| crystal | symmetry | method | remark | result |
|---|---|---|---|---|
| Lu4B3C4 | P-1 | r²SCAN | - | D(E$_{F}$) 0.16 per eV per atom |
| Co4 Ir1 Nb1 | F$\bar{4}$3m | r²SCAN | metallic, and in good metals electrons carry most of the heat | Pugh ratio (K/G) 2.64; compressional wave velocity 5.61 km/s; transverse speed of sound 2.82 km/s; average sound speed v$_{avg}$ 3.16 km/s; θ$_{Debye}$ 406 K; minimum lattice contribution to the thermal conductivity 1.2 W/(m·K) |
| Ba3 Hf2 O9 Ti1 | P$\bar{3}$m1 | r²SCAN | - | average Bader volume of Ba 21.5 Å³; average Bader volume of Hf 9.8 Å³; average Bader volume of Ti 7.0 Å³; average Bader volume of O 13.1 Å³ |
| Br6 Hg1 Tl1 U1 | P$\bar{3}$1c | r2SCAN+U shifted to the HSE06 gap | - | n$_{⊥c}$ (λ = 589 nm) 1.72; index of refraction along c at a wavelength of 589 nm 1.62 |
| C1 Cr2 | Pbcn | r²SCAN | - | D(E$_{F}$) 0.49 per eV per atom |
| In2 Rh1 Zr1 | Cmcm | r²SCAN | - | spectral width of the hyperbolic regime 0.00 eV; mean interband ε″ (800–2500 nm) 37 |
| Ca2Au4Ga3Ge | P-4m2 | r²SCAN | - | bulk modulus 84 GPa |
| As1 Ir1 La4 S2 | P2/m | r2SCAN+rVV10 | - | real part of the dielectric constant at a wavelength of 633 nm 10; imaginary part of the relative permittivity at 633 nm 4.4 |
| Br6 Li2 Se1 | P$\bar{3}$1m | r2SCAN+rVV10 | - | calculated minimum direct energy gap 2.51 eV |
| Ba3 Na1 O6 Ru1 | R$\bar{3}$c | r²SCAN | - | sodium electric field gradient (V$_{zz}$) -1.76 ×10²¹ V/m²; asymmetry parameter η of the Na EFG tensor 0.00; Na quadrupolar coupling magnitude 4.42 MHz; max. NQR freq. (Na) 2.21 MHz; barium electric field gradient (V$_{zz}$) -13.4 ×10²¹ V/m²; asymmetry parameter η of the Ba EFG tensor 0.71 |
| Al2 Ga4 Zn1 | P2$_{1}$/m | r²SCAN | - | average Bader volume of Zn 16.5 Å³; average Bader volume of Ga 19.6 Å³; average Bader volume of Al 14.0 Å³ |
| Cs2NaEuF6 | Fm-3m | r²SCAN | - | Cs 5p orbital occupancy per atom 5.9; barycentre of the filled part of the Cs 5p band referenced to the valence band edge E$_{v}$ -6.12 eV; Eu 5d orbital occupancy per atom 1.1; barycentre of the filled part of the Eu 5d band referenced to the valence band edge E$_{v}$ -3.31 eV; Eu 4f orbital occupancy per atom 6.1; barycentre of the filled part of the Eu 4f band referenced to the valence band edge E$_{v}$ -0.62 eV |
| Cu3 O8 Rb7 | P1 | r²SCAN | - | volume 19.5 A^3/atom |
| Pt2 Zn3 Zr1 | P6/mmm | r²SCAN | - | Zr 4d orbital occupancy per atom 3.1; occupied Zr 4d band centre relative to E$_{F}$ -2.26 eV; Pt 5d orbital occupancy per atom 9.2; occupied Pt 5d band centre relative to E$_{F}$ -3.70 eV; Zn 3d orbital occupancy per atom 10; occupied Zn 3d band centre relative to E$_{F}$ -7.59 eV |
| La6Bi3Sb2Se | C2/m | r2SCAN+rVV10 | - | La–Se nearest-neighbor distance 3.19 Å; La–Sb nearest-neighbor distance 3.22 Å; La–Bi nearest-neighbor distance 3.26 Å |
| O4 V1 Zr1 | P2/c | r2SCAN+U | - | rigidity modulus 99.6 GPa; modulus of elasticity in tension 262 GPa; ν 0.31; mass density 5.48 g/cm^3; bulk modulus (K) 231 GPa; Ranganathan–Ostoja-Starzewski anisotropy index 0.24 |
| As1 O5 S1 | P$\bar{1}$ | r²SCAN | - | volume 12.2 A^3/atom |
| hexagonal close-packed Pt | - | r²SCAN | - | mean interband ε″ (800–2500 nm) 50 |
| Ba5 O10 Ru2 | P6$_{3}$/mmc | r²SCAN | - | CBM effective mass 3.70 mₑ |
| SmCo3B2 | P6/mmm | r²SCAN | - | bulk resistivity times mean free path along the axis where the product is largest 35.6 ×10⁻¹⁶ Ω m² |
| B10 La2 Ru1 | Pbam | r²SCAN | - | unscreened Drude plasma frequency ħω_p 2.22 eV; smallest principal value of unscreened ħω_p 1.95 eV; lowest-energy plasmon 17.08 eV; solar-weighted absorptance of an optically thick sample 59 %; fraction of daylight transmitted by a 10-nm-thick film 36 %; spectral width of the hyperbolic regime 0.00 eV |
| C$_{6}$H$_{5}$ClN$_{2}$O$_{2}$ | P$\bar{1}$ | r2SCAN+rVV10 | - | conduction-band density-of-states effective mass 9.7 mₑ; effective density of states for electrons at T = 300 K 7.6e+20 per cm³; gap to the next-higher conduction band 0.11 eV; valence-band hole effective mass 13 mₑ; m$_{dh}$* 11 mₑ; valence-band effective DOS at 300 K 9.4e+20 per cm³ |
| Au2 La1 Si1 | Cmcm | r²SCAN | - | Au–Si nearest-neighbor distance 2.63 Å; La–Si nearest-neighbor distance 3.11 Å |
| Br8 Ca2 Mg1 Sr1 | P2/m | HSE | - | calculated minimum direct energy gap 5.31 eV; calculated band gap including spin-orbit coupling 5.17 eV; calculated smallest same-k valence-to-conduction gap with SOC 5.17 eV |
| Br1 Cd1 Sb1 Sr1 | R$\bar{3}$m | r2SCAN+rVV10 | - | formation enthalpy -1.28 eV per atom |
| C6H8AuN3 | C2/m | r2SCAN+rVV10 | - | formation enthalpy 0.01 eV per atom |
| Al6 Au2 Ba2 Si3 | I4mm | r²SCAN | - | average Bader charge of Ba 1.19 e; average Bader charge of Au -3.02 e; average Bader charge of Al 1.59 e; average Bader charge of Si -1.96 e |
| Ga2 In2 Sr1 | I4/mmm | r²SCAN | - | D(E$_{F}$) 0.27 per eV per atom |
| BaSrMgWO6 | F-43m | r²SCAN | - | r2SCAN band gap before spin-orbit correction 3.32 eV |
| Ba1 Ge3 O10 Y2 | P2$_{1}$/m | r²SCAN | - | single-crystal elastic constant C11 160 GPa; single-crystal elastic constant C12 74.2 GPa; single-crystal elastic constant C13 66.7 GPa; single-crystal elastic constant C22 121 GPa; single-crystal elastic constant C23 63.9 GPa; single-crystal elastic constant C33 177 GPa |
| Ba6InI5 | C2/m | r2SCAN+rVV10 | - | D(E$_{F}$) with spin-orbit interaction 0.42 per eV per atom |
| Sr1 Zn13 | Fm$\bar{3}$c | r²SCAN | - | strontium electric field gradient (V$_{zz}$) 0.00 ×10²¹ V/m² |